## bare Co(0001) versus amorphous SiO2 with 4.1 OH per nm², initial uptake of bis(cyclopentadienyl)dihydridomolybdenum with no inhibitor, precursor at 10 Pa
transition-state theory on rev-vdW-DF2//r2SCAN+rVV10 (no better than guessing on published processes) results
remark: this method missed its lab check on sticking probabilities; first steps on ideal surfaces, not a film's selectivity; one patch of a glass that a learned potential made; the limits are for a further step that takes 1 s or no time; the slab has a lower form; this approach missed its lab check on selectivity; uptake on Co(0001) may be too high; uptake on SiO2 may be too high
lower bound on the uptake rate on Co(0001) relative to that on SiO2 at 150 °C, as log10: 4.5
lower bound on the uptake rate on Co(0001) relative to that on SiO2 at 250 °C, as log10: 4.5
maximum log10 ratio of uptake rates, Co(0001) over SiO2, at 150 °C (upper bound): 7.5
maximum log10 ratio of uptake rates, Co(0001) over SiO2, at 250 °C (upper bound): 6.9